DFT results

## LiFeGe (space group P21/m, monoclinic)
DFT (r2SCAN) results
net moment: 0.00 μB/atom

## Cu3NiO5 (space group P-1, triclinic)
r2SCAN+U results
density: 5.72 g/cm³
energy above competing phases: 45 meV/atom

## BaSrCa2Si2 (space group Pmn21)
hybrid DFT (HSE06) results
calculated least direct gap: 0.78 eV

## V3Fe3Sn4 (space group P4/mmm, tetragonal)
DFT (r2SCAN) results
density: 7.32 g/cm³
energy above competing phases: 267 meV/atom
cohesive energy: 3.94 eV/atom
states at Fermi level: 0.76 per eV per atom

## Fe3Ga3Ge4 (space group Im-3m, cubic), double counting: fixed, bands: pbesol, kelvin: 600
PBEsol+DMFT at 600 K with a fixed double counting, paramagnetic results
paramagnet's gap by DMFT: 0.0 eV
paramagnet's largest lasting local moment along one axis by DMFT: 0.52 μB
largest instantaneous local moment along one axis by DMFT: 1.78 μB

## VMoO5 (space group Cc, monoclinic)
r2SCAN+U results
largest altermagnetic splitting: 0.07 eV
mean altermagnetic splitting: 0.019 eV
lead of the best altermagnetic order over the best other: 0.2 meV per magnetic atom

## GeS2 (space group I-4)
r2SCAN+rVV10 results
shear modulus: 7 GPa
Young's modulus: 17 GPa
observed: GeS2 (amorphous): shear modulus 6.06 GPa (glass, listed for glass transition range), Young's modulus 20 GPa

## Rb2PbCl6 (space group Fm-3m, cubic)
HSEsol results
energy of formation: -1.42 eV/atom
observed: formation enthalpy -1293 kJ/mol (single crystal, 298 K)

## AlSn2Se5F (space group C2/m, monoclinic)
PET-MAD, harmonic, on a structure that the potential relaxed and DFT didn't results
lowest optical phonon at Γ (negative if imaginary) by a learned potential: 5 cm⁻¹
highest phonon at Γ without the LO shift by a learned potential: 674 cm⁻¹
lowest phonon among the waves that double the cell (negative if imaginary) by a learned potential: -15 cm⁻¹
top of the phonon spectrum by a learned potential: 724 cm⁻¹

## NiGe2 (space group Fm-3m), no spin
DFT (r2SCAN) results
calculated band gap: 0.00 eV

## BeMnAl2O6 (space group P21/c, monoclinic)
hybrid DFT (HSE06) results
calculated band gap: 3.79 eV

## In2VTe4 (space group P-3m1, trigonal)
r2SCAN+rVV10 results
remark: the magnetic order is undecided
largest atomic moment: 2.60 μB
magnetisation: 0.00 T
lead of parallel spins over the best other order: -1 meV per magnetic atom